First-principles data

* Ga$_3$BN$_4$ [P$\bar{4}$3m]: PBEsol highest Γ-point phonon frequency of the simulation cell 733.9 cm⁻¹, GaN–BN mixing energy (F$\bar{4}$3m endmembers as reference) 190.3 meV per atom
* SnMgSSe [C2/m]: PBEsol highest Γ-point phonon frequency of the simulation cell 324.3 cm⁻¹
* Li$_2$TeI$_3$Br$_3$ [Cm]: LDA highest Γ-point phonon frequency of the simulation cell 285.4 cm⁻¹, Li$_2$TeI$_6$–Li$_2$TeBr$_6$ mixing energy (P$\bar{3}$1m endmembers as reference) 8.778 meV per atom
* Ag$_2$PdNiO$_4$ [P2/m]: r2SCAN highest Γ-point phonon frequency of the simulation cell 638.7 cm⁻¹
* Si2GeC [Cm]: HSE06 highest Γ-point phonon frequency of the simulation cell 790.2 cm⁻¹, SiC–SiGe mixing energy (P63mc endmembers as reference) 279.2 meV per atom
* VLiSeS$_2$ [Cm]: MACE-MPA-0 (machine-learned potential) (remark: doubtful: it relaxed to a cell whose proportions differ from the given one's by over 8%) highest Γ-point phonon frequency of the simulation cell 467.9 cm⁻¹
* Hg$_3$CdTe$_3$Se [Cm]: r2SCAN highest Γ-point phonon frequency of the simulation cell 169.5 cm⁻¹, CdHg$_3$Se$_4$–CdHg$_3$Te$_4$ mixing energy (I$\bar{4}$2m endmembers as reference) 5.681 meV per atom
* titanium aluminide [Cmcm]: MACE-MPA-0 (machine-learned potential) highest Γ-point phonon frequency of the simulation cell 362.2 cm⁻¹
* Ca2Pt5AuAl4 [Cmmm]: HSE06 highest Γ-point phonon frequency of the simulation cell 426.7 cm⁻¹
* Cs5AuSOSe [P4mm, tetragonal]: r2SCAN+D4 highest Γ-point phonon frequency of the simulation cell 564.6 cm⁻¹
* Ga$_2$Ti [Cmmm]: PET-OMat-S (machine-learned potential) (remark: doubtful: the cells may differ in a second way, such as a distortion that only some of them made, so their differences needn't come from the stated change) highest Γ-point phonon frequency of the simulation cell 233.6 cm⁻¹
* LiH3S2 [C2/m]: r2SCAN+D3(BJ) highest Γ-point phonon frequency of the simulation cell 2661 cm⁻¹